Compound	Symmetry	Method	r²SCAN orientation-averaged coefficient of linear thermal expansion at 300 K [×10⁻⁶ K⁻¹]	Mean linear CTE (300–1000 K, r2SCAN) [×10⁻⁶ K⁻¹]	Thermodynamic Gruneisen parameter γth at T = 300 K from the r2SCAN meta-GGA	r2SCAN thermal pressure coefficient at 300 K [MPa/K]
rhombohedral Mg2ScCr3S8	R-3m, #166	r2SCAN+rVV10, quasi-harmonic to first order	6.6	7.6	0.89	1.67